Calculations on TiV2SiC4 in P3m1 with mBEEF yield a V/N of 11.5 Å³/atom.
With DFT-PBEsol, we obtain for CuAs in P-3m1 a ΔEf of 0.13 eV per atom.
Calculations on Cu2TlAlS4 in I-42m with DFT-HSE06 yield a ΔEf of -0.65 eV per atom.
Calculations on SrZrSb in I4/mmm with DFT-r2SCAN yield a lowest optical phonon frequency at Γ (imaginary shown as negative) of 76.23 1/cm.